Simulation summary

compound & method & remark & result \\
\hline
splitting of adsorbed SiF3I into adsorbed SiF3 and one iodine adatom on the silicon-terminated (10-11) plane of hexagonal MoSi2 & rev-vdW-DF2 & - & silicon-iodine distance in the activated complex (bond being broken) 2.57 Å; abs(ν_imag) at the TS, rigid slab 71 cm⁻¹; q_ads(TS), net Bader charge -0.13 e; zero-point energy correction to the forward activation energy -0.02 eV \\
SiH2I(a) → SiH2(a) + I(a) on the Cu(111) facet & rev-vdW-DF2 & - & silicon-iodine distance in the activated complex (bond being broken) 3.48 Å; abs(ν_imag) at the TS, rigid slab 27 cm⁻¹; q_ads(TS), net Bader charge -0.09 e; zero-point energy correction to the forward activation energy -0.02 eV \\
the reaction SiICH3* → SiCH3* + I* on Si-terminated PtSi(011) (axes b < a < c) & rev-vdW-DF2 & - & silicon-iodine distance in the activated complex (bond being broken) 2.92 Å; abs(ν_imag) at the TS, rigid slab 33 cm⁻¹; q_ads(TS), net Bader charge 0.32 e; zero-point energy correction to the forward activation energy -0.01 eV \\
reaction SiCl2I* → SiCl2* + I* on Si-terminated ZrSi2(021) (axes c < a < b) & rev-vdW-DF2 & - & silicon-iodine distance in the activated complex (bond being broken) 3.17 Å; abs(ν_imag) at the TS, rigid slab 29 cm⁻¹; q_ads(TS), net Bader charge -0.69 e; zero-point energy correction to the forward activation energy -0.02 eV \\
loss of one I atom from adsorbed SiI2N(CH3)2 to the surface, forming SiIN(CH3)2* and I*, on Si-terminated TaSi2(10-12) & rev-vdW-DF2 & - & silicon-iodine distance in the activated complex (bond being broken) 3.27 Å; abs(ν_imag) at the TS, rigid slab 48 cm⁻¹; q_ads(TS), net Bader charge -0.72 e; zero-point energy correction to the forward activation energy -0.02 eV \\
bond cleavage in adsorbed SiI3OC(CH3)(CHC(CH3)(O)) yielding the adsorbates SiI2OC(CH3)(CHC(CH3)(O)) and I on the Si-terminated (011) facet of the MnP-type phase of RhSi (cell edges b < a < c) & rev-vdW-DF2 & - & silicon-iodine distance in the activated complex (bond being broken) 3.41 Å; abs(ν_imag) at the TS, rigid slab 26 cm⁻¹; q_ads(TS), net Bader charge -1.85 e; zero-point energy correction to the forward activation energy -0.03 eV \\
*SiFI3 → *SiFI2 + *I on the Co/Si-terminated CoSi(100) facet & rev-vdW-DF2 & the barrier may be too low, as DFT didn't follow the whole path & silicon-iodine distance in the activated complex (bond being broken) 3.92 Å; abs(ν_imag) at the TS, rigid slab 18 cm⁻¹; q_ads(TS), net Bader charge -0.47 e; zero-point energy correction to the forward activation energy 0.00 eV \\
loss of one I atom from adsorbed SiH3I to the surface, forming SiH3* and I*, on Si-terminated NiSi2(111) & rev-vdW-DF2 & - & silicon-iodine distance in the activated complex (bond being broken) 2.64 Å; abs(ν_imag) at the TS, rigid slab 139 cm⁻¹; q_ads(TS), net Bader charge -0.04 e; zero-point energy correction to the forward activation energy -0.03 eV \\
loss of iodine to the surface, cyclo[C(CH2CH3)(SiI3)CHCHCHCH]* → cyclo[C(CH2CH3)(SiI2)CHCHCHCH]* + I*, on Ru/Si-terminated CsCl-type RuSi(110) & rev-vdW-DF2 & - & silicon-iodine distance in the activated complex (bond being broken) 2.75 Å; abs(ν_imag) at the TS, rigid slab 13 cm⁻¹; q_ads(TS), net Bader charge -0.08 e; zero-point energy correction to the forward activation energy -0.03 eV \\
loss of one I atom from adsorbed SiBr3I to the surface, forming SiBr3* and I*, on Si-terminated NbSi2(10-12) & rev-vdW-DF2 & - & silicon-iodine distance in the activated complex (bond being broken) 2.87 Å; abs(ν_imag) at the TS, rigid slab 27 cm⁻¹; q_ads(TS), net Bader charge -0.44 e; zero-point energy correction to the forward activation energy -0.02 eV \\
the reaction SiBrI* → SiBr* + I* on Si/Ti-terminated C54-TiSi2(131) (axes a < b < c) & rev-vdW-DF2 & a lower path, on which other bonds change too, may exist; the barrier may be far too high, as the path may not begin at the reactant's lowest pose; the path may not begin at the reactant's pose & silicon-iodine distance in the activated complex (bond being broken) 3.26 Å; abs(ν_imag) at the TS, rigid slab 78 cm⁻¹; q_ads(TS), net Bader charge -0.78 e; zero-point energy correction to the forward activation energy -0.02 eV \\
the reaction SiF2I* → SiF2* + I* on Si-terminated CoSi2(111) & rev-vdW-DF2 & - & silicon-iodine distance in the activated complex (bond being broken) 2.72 Å; abs(ν_imag) at the TS, rigid slab 21 cm⁻¹; q_ads(TS), net Bader charge -0.08 e; zero-point energy correction to the forward activation energy -0.01 eV \\
loss of one I atom from adsorbed SiI2N(CH3)2 to the surface, forming SiIN(CH3)2* and I*, on Si-terminated Mo3Si(110) & rev-vdW-DF2 & the saddle has no imaginary mode on a rigid slab & silicon-iodine distance in the activated complex (bond being broken) 4.36 Å; q_ads(TS), net Bader charge -0.34 e; zero-point energy correction to the forward activation energy 0.01 eV \\
dissociation of adsorbed cyclo[C(CH2CH3)(SiI2)CHCHCHCH] into cyclo[C(CH2CH3)(SiI)CHCHCHCH]* and I* on Ni/Si-terminated NiSi(111) & rev-vdW-DF2 & - & silicon-iodine distance in the activated complex (bond being broken) 3.35 Å; abs(ν_imag) at the TS, rigid slab 65 cm⁻¹; q_ads(TS), net Bader charge -1.22 e; zero-point energy correction to the forward activation energy -0.02 eV \\
reaction cyclo[CH(SiI3)CHCHCHCH]* → cyclo[CH(SiI2)CHCHCHCH]* + I* on Si-terminated TiSi(210) (axes b < c < a) & rev-vdW-DF2 & the saddle is mainly another motion than the bond's breaking & silicon-iodine distance in the activated complex (bond being broken) 2.99 Å; abs(ν_imag) at the TS, rigid slab 11 cm⁻¹; q_ads(TS), net Bader charge -0.84 e; zero-point energy correction to the forward activation energy -0.01 eV \\